First-principles data

Task: estimate the HISS result for Ga on Si's site near the interface of SiO2 on the polar faces of Al0.25Ga0.75N (6.0 Å into the amorphous SiO2 from interface 1, the metal face, (0001), of Al0.25Ga0.75N against SiO2, at a site bonded to 4 O) (remark: one site in one model; includes a wider rearrangement of the stack; the same calculation in HSE06 missed its lab check).
Answer: energy of the 0/-1 transition level relative to the valence-band edge of Al0.25Ga0.75N 1.00 eV